Computed values

r²SCAN predicts that Sb substituting for Se in ordered Mg₀.₅Cd₀.₅S₀.₅Se₀.₅ in Pmc2₁ (1 of 8 replaced) has a theoretical energy gap between occupied and unoccupied states of 0.759 eV.

r²SCAN predicts that a neutral vacancy on the N sublattice (next to 3 Ca, 1 Ge and 2 Sn) in ordered CaSn₀.₇₅Ge₀.₂₅N₂ in R3̄m (32-atom supercell, elemental reference states) has a ΔEf of 2.5 eV.

SevenNet-l3i5 (machine-learned potential) gives Fe₄PdNi₅ in Pmmm an atomic volume of 12 Å^3/atom.

GGA-PBEsol predicts that ordered Au₄Cu₃In₀.₅Ga₀.₅ in Cmmm has an atomic volume of 15 Å^3/atom.

HSE predicts that Ga substituting for Pb (6-fold site) in ordered PbS₀.₅Te₀.₅ in Pmc2₁ (1 of 16 replaced) has a theoretical largest Eg near the Fermi energy of 0.479 eV and a theoretical energy gap between occupied and unoccupied states of 0.000 eV.

optB86b-vdW gives the (010) surface plane of lithium azide (LiN₃) in C2/m (8.2 Å thin film) a theoretical VBM–CBM gap of 3.9 eV.

HSE gives the (111) surface of L12 TiAl3 in Pm-3m (6.8 Å film) (remark: doubtful) a work function Φ of 4.5 eV.

OFR2 gives Y₆NiGe₂ in P6̄2m an atomic volume of 24 Å^3/atom.

r²SCAN predicts that TiWO4 in C2/m has an atomic volume of 12 Å^3/atom.

GGA-PBEsol gives ScAl₂N₃ in Cm a mean separation ⟨d⟩ between scandium and its 4 closest neighbors of 2.045 Å.

GGA-PBEsol gives MgZrPdAg in F4̄3m (remark: without LO-TO splitting) an ω_max(Γ) of 251 1/cm.

GGA-PBEsol predicts that In substituting for Ag in BaAg₂Al in P6₃/mmc (1 of 16 replaced) has an electronic density of states near the Fermi level (within about 0.4 eV) of 0.567 states/eV per atom.

GGA-PBEsol predicts that the (010) surface plane of YScMn₂CSi₂ in Cm (5.5 Å thin film) has a net magnetic moment μ of 0.4 μ_B/atom.

rev-vdW-DF2 gives Zn substituting for Al (next to 8 Al, 1 Mo, 1 Ti and 2 W) in TiWMoAl₉ in Fmm2 (1 of 27 replaced) an electronic density of states near the Fermi level (within about 0.4 eV) of 0.320 states/eV per atom.

r2SCAN+SOC predicts that SrLa₂Bi₉ in P4/mmm has an electronic density of states near the Fermi level (within about 0.4 eV) of 0.621 states/eV per atom.

r2SCAN+D3(BJ) predicts that S substituting for Te in Sn3Te in P4/mmm (1 in 8) has an energy of substitution of -0.4 eV.